- Si2N2O in Cmc21, Co migration by the interstitial mechanism, path: the lowest for long-range travel along one line, charge 0: DFT (r2SCAN) (remark: a rival form or path lies close; the supercell may bias an open shell's anisotropy; not checked against measurements) migration barrier at a hydrostatic volume change of -1.5% 0.640 eV, migration barrier at a hydrostatic volume change of +1.5% 0.635 eV, migration barrier at -2% biaxial strain in the (001) plane 0.630 eV, migration barrier at +2% biaxial strain in the (001) plane 0.644 eV, migration barrier at -1% strain under uniaxial stress along [100] 0.639 eV, migration barrier at +1% strain under uniaxial stress along [100] 0.614 eV